| crystal | symmetry | system | method | remark | result |
|---|---|---|---|---|---|
| monoclinic HfO2 | P21/c | complex formed by a Lu atom occupying a Hf lattice site and a Zr atom occupying a Hf lattice site (LuHf–ZrHf), charge 0, spin 1/2, about C1 symmetry, nucleus: O with 2 Hf at 2.11 to 2.21 Å and 1 Lu at 2.25 Å, with the most spin | r2SCAN on HSE06 geometries | - | quadrupole coupling eQVzz/h of ¹⁷O -11.1 MHz; net spin on the atom (in its Voronoi cell) 0.637 electrons |
| amorphous mixed oxide of indium, gallium and zinc in the atomic proportions 1:3:6 | - | O atom (bonded to 1 In and 2 Ga; 3.53 Å from the defect) at an O vacancy holding one H (charge -1; as H on metal; the missing O was bonded to 1 In, 1 Ga and 2 Zn; nearest metals Zn at 1.9 Å, Zn at 2.0 Å, Ga at 2.0 Å, In at 2.2 Å and Zn at 2.8 Å) | r2SCAN | such values missed their lab check; a learned potential made the glass; it may ionize in a larger cell; metals trap two of the electrons, and in HSE06 such forms are almost never as stable as charge +1 | quadrupole coupling C_Q of ¹⁷O 4.34 MHz; field-gradient asymmetry η 0.80 |
| Ru | Fm-3m | in shear on (110) along [1-10], other stresses relaxed | r2SCAN | - | true shear stress (at 1.4% shear strain) 1.78 GPa; true shear stress (at 3.5% shear strain) 4.41 GPa; true shear stress (at 7% shear strain) 9.27 GPa; true shear stress (at 10.5% shear strain) 14.5 GPa |
| InGaZnO4 with an amorphous structure | - | O atom (bonded to 1 In, 1 Ga and 2 Zn; 3.21 Å from the defect) at an O vacancy with one H 2.3 Å away (charge -1; as H on metal; the missing O was bonded to 1 In and 2 Ga; the metals nearest to the vacant site are Ga at 1.5 Å, Zn at 1.6 Å, Zn at 2.3 Å, Ga at 2.5 Å and Ga at 3.0 Å) | r2SCAN | such values missed their lab check; a learned potential made the glass; metals trap two of the electrons, and in HSE06 such forms are almost never as stable as charge +1 | quadrupole coupling C_Q of ¹⁷O -1.58 MHz; field-gradient asymmetry η 0.15 |
| non-crystalline Ga-Zn oxide of metal composition Ga:Zn = 1:5 | - | O atom (bonded to 4 Zn; 3.17 Å from the defect) at an O vacancy (charge +2; the missing O was bonded to 1 Ga and 2 Zn; nearest metals Zn at 2.2 Å, Zn at 2.3 Å, Ga at 2.7 Å, Ga at 3.1 Å and Zn at 3.3 Å) | HSE06 on r2SCAN geometries | such values missed their lab check; a learned potential made the glass; includes a lasting rearrangement of the glass | quadrupole coupling C_Q of ¹⁷O -2.12 MHz |
| aqueous reaction of OH⁻ and N(CH3)4⁺ with Si(NH2)2(OH)-N(SiH3)2 (a model cluster for Si3N4) that breaks the Si–N bond | - | 3 further explicit waters, etchant at 1 mol/L, its parts already together, associative path | r2SCAN-D4/SMD//B3LYP-D4 | this method missed its lab check; the change with temperature is unreliable; ωB97M-V's Si-N barriers are far below those from measured etch rates | log10 of the Eyring rate per bond in s⁻¹ (80 °C, 1 mol/L of preassociated etchant) 3.6 |
| silicon vacancy defect on the (112) surface (Si termination) of C11b-structured MoSi2 | - | top atoms shifted to the lowest form found in the cut's own cell | PBEsol + transition-state theory with r2SCAN vibrations | the same calculation in r2SCAN missed its lab check on pure metals' adatoms; may depend on the cell's size; this form of the face wouldn't be stable in equilibrium | log10 of the defect's own diffusion coefficient in cm²/s at 300 °C (across [11-1]) -4.5 |
| fourth transition state in the aqueous oxidation of the Ga-As bond of Ga(OH)2(H2O)-AsH2 (a cluster model of GaAs) by HO2⁻ | - | 3 further explicit waters, etchant at 1 mol/L, multistep oxidation; at this point: Ga-As breaks and 2 H transfers | ωB97M-V/SMD//B3LYP-D4 | - | Ga-As Wiberg bond order (bond to the leaving group) 0.57; intrinsic atomic orbital charge on the central Ga 1.14 e; intrinsic atomic orbital charge on the leaving As 0.79 e |
| dimerized Si(100) (2×1) with a monolayer of F, one on each dimer atom | - | Cl atom (bonded to Ta; Cl-Ta 2.23 Å) of intact adsorbed TaCl5, coverage 0.85 per nm² | r2SCAN+rVV10 | - | height above the adsorbate-free surface's top heavy atom 3.0 Å |
| MgZnSe2 | P-4m2 | Mo on Mg's site, an ordered alloy | DD-RSH-CAM | - | distance from the Mo atom to its nearest neighbour, Se (charge -1) 2.63 Å; displacement of the Mo atom from the lattice site (charge -1) 0.11 Å |
| substrate-free ZrO2 film 6 cation layers thick, cut parallel to the (001) plane of the monoclinic P21/c crystal | - | 2×1 cell, bare, doped with 1 Sr for Zr and 1 O vacancy per 54 Å² cell, dopants in the second cation layer | one-shot HSE06 on r2SCAN+rVV10 orbitals and geometries | not checked against measurements; the k-mesh can miss a band edge | ionisation energy (face near the dopants) 7.84 eV; ionisation energy (far face) 8.86 eV; electron affinity (face near the dopants) 2.45 eV; electron affinity (far face) 3.48 eV; calculated band gap (counting any surface states) 5.39 eV |
| Al7GaN8 | Cm | Ag interstitial defect (Ag_{i}), an ordered alloy | r2SCAN | - | distance from the Ag atom to its nearest neighbour, N (charge +2) 2.05 Å; distance from the Ag atom to its nearest neighbour, N (charge +1) 2.04 Å; distance from the Ag atom to its nearest neighbour, N (charge -1) 2.01 Å |
| gaseous AsOCl3 | - | name: trichlorooxoarsenic | G0W0@ωB97X-D3(BJ)//ωB97X-D3(BJ) | - | binding energy of occupied level 7 (counted from the highest, with levels of like energy grouped) 16.0 eV |
| the gas-phase dissociation GaCl2(hfac)⁻ → GaCl(hfac)⁻ + Cl | - | hfac: hexafluoroacetylacetonato | ωB97M-V//ωB97X-D3(BJ) | not checked against measurements | dissociation energy at 0 K 3.90 eV |
| AlN | - | complex formed by a Hf atom occupying an Al lattice site and a Sc atom occupying an Al lattice site (HfAl–ScAl), charge -1, spin 1, about Cs symmetry, nucleus: Al with 4 N at 1.80 to 1.91 Å, 3.2 Å from the atom with the most spin, mean of 2 alike | HSE06 | the isotropic part lacks core polarization | isotropic ²⁷Al hyperfine coupling a 13.3 MHz; axial ²⁷Al hyperfine coupling b (A∥ = a + 2b) 0.76 MHz |
| α-cristobalite SiO2(101) with 4.9 Q3 silanols per nm² | - | etch step (*O)3Si(OH) + HF(g) + NH3(g) → (*O)3SiF + H2O(g) + NH3(g) (HF replacing OH, with NH3 as the proton's relay), 1.63 nm² cell | r2SCAN+rVV10 | - | zero-point correction to the reaction energy (from the separated reactants to the separated products) 0.01 eV |
| VN | Fm-3m | in tension along [111], other stresses relaxed | r2SCAN | in r2SCAN the structure is unstable, or nearly so, even before it's strained | transverse strain (perpendicular to the load and to [1-10], at 45% tensile strain) -8.8 %; transverse strain (perpendicular to the load and to [1-10], at 47.5% tensile strain) -9.2 %; transverse strain (perpendicular to the load and to [1-10], at 50% tensile strain) -9.4 %; transverse strain (perpendicular to the load and to [1-10], at 52.5% tensile strain) -9.6 %; transverse strain (perpendicular to the load and to [1-10], at 55% tensile strain) -9.8 %; transverse strain (perpendicular to the load and to [1-10], at 57.5% tensile strain) -10.0 % |
| 3C-SiC | F-43m | Zn atom occupying a Si lattice site (ZnSi), net spin 3 μB at charge +1 and 2 μB at charge 0 | HSE06 | - | mass-weighted displacement ΔQ between the charge states (+1/0) 0.98 amu^½ Å; largest displacement of an atom between the charge states (+1/0) 0.09 Å |
| CH2CHCH2-covered Ir(100) | - | 1.19 nm² cell | optB88-vdW//rev-vdW-DF2 | a forced packing, past saturation | mean formation energy per adsorbate (6.7 per nm², against CH4(g) and H2(g)) 2.62 eV |
| amorphous mixed oxide of indium, gallium and zinc in the atomic proportions 10:1:1 | - | O atom (bonded to 4 In; 3.53 Å from the defect) at interstitial H (charge +1; as a hydroxyl; nearest metals In at 2.5 Å, In at 2.6 Å, In at 2.6 Å, In at 2.7 Å and In at 3.2 Å) | r2SCAN | not checked against measurements; a learned potential made the glass; without the cell's charged background, about 0.2 eV higher per unit of positive charge; with the core hole its sign may differ | initial-state O 1s binding-energy shift (relative to its element's mean in the defect-free film) 0.66 eV; initial-state O 1s binding-energy shift (relative to the same atom without the defect) 0.02 eV |
| bare W(110) slab | - | Ti atom (in I3Ti; bonded to 3 I, and to 4 W of the surface) of reacted TiI4 (split into I3Ti (on W) and I (on W)), coverage 0.88 per nm² | r2SCAN+rVV10 | other products may be lower | shortest bond length Ti-I 2.76 Å; longest bond length Ti-I 3.06 Å; shortest bond length Ti-W (to the surface) 2.64 Å; longest bond length Ti-W (to the surface) 3.07 Å; height above the adsorbate-free surface's top heavy atom 2.1 Å |
| hydroxylated α-Al2O3(0001) surface bearing 15.3 bridging OH per nm² | - | reaction O-H* + (O)2WF4* → (O)3WF3* + HF (later ligand exchange; following O-H* + WF6 → O-WF5* + HF and then O-H* + O-WF5* → (O)2WF4* + HF; the grafted W is bonded to two O and one OH of the surface), 1.37 nm² cell | r2SCAN+rVV10 | not checked against measurements | reaction energy (to the separated products) 1.06 eV; reaction energy (to the separated products, at the best site found) 0.94 eV; reaction energy (to the adsorbed products, before desorption) 0.51 eV; desorption energy of the gaseous product 0.55 eV |
| SiH3SiH2 on Co/Si-terminated CoSi(100) with 3.4 preadsorbed CH2CHCH2 per nm² | - | 1.17 nm² cell | rev-vdW-DF2 | this method missed its lab check on clean surfaces; the layer rearranges into a higher form than its reference, and a lower one may exist | formation energy (against SiH4(g) and H2(g)) -1.32 eV; change in adsorption energy from the clean surface (positive if weaker) 1.11 eV |
| β-Ga2O3(010) covered by 5.8 terminal OH and 5.8 bridging OH groups per nm² | - | etch step *Ga + *OH + HCl(g) + H2O(g) → *Ga-Cl + H2O(g) + H2O(g) (HCl turning OH into H2O, with H2O as the proton's relay), 1.37 nm² cell | RPBE//r2SCAN+rVV10 | not checked against measurements | co-adsorption energy of both molecules before reaction (negative if bound) -0.07 eV; reaction energy (from the separated reactants to the separated products) 0.05 eV; reaction energy (from the separated reactants to the separated products, at the best site found) -0.54 eV; reaction energy (from the separated reactants to the adsorbed products, before desorption) -0.84 eV |